Simulation summary

[HSE06] a Si vacancy near the interface of SiO2 on 4H-SiC(11-20), 3.8 Å into the 4H-SiC from interface 2, at a site bonded to 4 C (remark: one site in one model; the defect moves or rebonds away from this site; this method missed its lab check): isotropic part of the C1̄3 hyperfine tensor on the atom with the most spin, charge state +1 = 119.1 MHz